First-principles data

Task: estimate the r²SCAN result for Al₈ZrSr (C2/m).
Answer: mean bond length between the Sr site and its 20 nearest neighbours 3.657 Å